DFT results

monoclinic ZrO2 [P21/c], F on O's site next to Nb on Zr's site, charge 0, spin 1, on the O site with 3 Zr at a mean 2.09 Å, about C1 symmetry, nucleus: O with 3 Zr at 2.14 to 2.24 Å and 1 Nb at 2.18 Å, 2.18 Å from the atom with the most spin by DD-PBE0 on HSE06 geometries → isotropic hyperfine parameter a for ¹⁷O 2.23 MHz, anisotropic ¹⁷O hyperfine coupling constant b (A∥ = a + 2b) 1.51 MHz, ¹⁷O C_Q -1.42 MHz, spin density integrated over the atom's Voronoi cell 0.058 electrons
o-HfO2 [Pca21], Mg–N defect pair (Mg_Hf–N_O), charge +2, spin 1/2, on the O site with 3 Hf at a mean 2.10 Å, about C1 symmetry, nucleus: O with 1 N at 1.34 Å, 1 Mg at 2.09 Å and 2 Hf at 2.39 to 2.83 Å, 1.34 Å from the atom with the most spin by r2SCAN on HSE06 geometries (remark: the electron may be partly the host's own; in a test radical the isotropic part was over 25% off the all-electron value) → isotropic hyperfine parameter a for ¹⁷O -31.5 MHz, anisotropic ¹⁷O hyperfine coupling constant b (A∥ = a + 2b) -36.0 MHz